Simulation summary

GGA-PBEsol predicts that perovskite SrTiO3 with 3 Zr for Ti in 8 formula units (one quasi-random cell, stress-free, space group P1) (remark: not checked against measurements) has a frequency of the lowest optical mode at Γ in the 40-atom cell without LO-TO splitting of 47 cm^-1 and a highest Γ-point optical phonon frequency (40-atom cell, without LO-TO splitting) of 816 cm^-1. GGA-PBEsol gives Hf-substituted anatase TiO2 (1 Hf on Ti sites per 8 formula units) (biaxially strained (101) film, ε = +2%, space group P1) (remark: not checked against measurements) a frequency of the lowest optical mode at Γ in the 24-atom cell without LO-TO splitting of 50 cm^-1 and a highest Γ-point optical phonon frequency (24-atom cell, without LO-TO splitting) of 824 cm^-1. GGA-PBEsol predicts that Ca-alloyed SrTiO3 perovskite with 4 Ca on the Sr sublattice per 8 formula units (one quasi-random cell, (001) film clamped to the lattice of SrMoO3, space group Pm) (remark: not checked against measurements; for one orientation of the dopants) has a frequency of the lowest optical mode at Γ in the 40-atom cell without LO-TO splitting of 48 cm^-1 and a highest Γ-point optical phonon frequency (40-atom cell, without LO-TO splitting) of 803 cm^-1. GGA-PBEsol predicts that rock-salt MgO with 2 Ba for Mg in 16 formula units (one quasi-random cell, stress-free, space group Fmm2) (remark: not checked against measurements; the rock-salt cell is partly reconstructed) has a frequency of the lowest optical mode at Γ in the 32-atom cell without LO-TO splitting of 76 cm^-1 and a highest Γ-point optical phonon frequency (32-atom cell, without LO-TO splitting) of 585 cm^-1. GGA-PBEsol gives nonstoichiometric perovskite CaTiO3 missing 1 Ti and 2 O per 8-formula-unit supercell (lowest-energy configuration found, zero stress, space group P1) (remark: not checked against measurements) a frequency of the lowest optical mode at Γ in the 37-atom cell without LO-TO splitting of 69 cm^-1 and a highest Γ-point optical phonon frequency (37-atom cell, without LO-TO splitting) of 854 cm^-1. GGA-PBEsol gives an anatase TiO2/GeO2 (001) superlattice (layers alternately 1 and 1 cation planes thick, unstressed cell, SG I-4m2) (remark: not checked against measurements) a frequency of the lowest optical mode at Γ in the 12-atom cell without LO-TO splitting of 127 cm^-1 and a highest Γ-point optical phonon frequency (12-atom cell, without LO-TO splitting) of 808 cm^-1. GGA-PBEsol predicts that C-alloyed SrTiO3 perovskite with 1 C on the Ti sublattice per 4 formula units (fully relaxed, space group P1) (remark: not checked against measurements) has a frequency of the lowest optical mode at Γ in the 20-atom cell without LO-TO splitting of 58 cm^-1 and a highest Γ-point optical phonon frequency (20-atom cell, without LO-TO splitting) of 1415 cm^-1. GGA-PBEsol gives rutile TiO2 with 6 Hf for Ti in 8 formula units (one quasi-random cell, stress-free, space group Cm) (remark: not checked against measurements) a frequency of the lowest optical mode at Γ in the 24-atom cell without LO-TO splitting of 57 cm^-1 and a highest Γ-point optical phonon frequency (24-atom cell, without LO-TO splitting) of 805 cm^-1.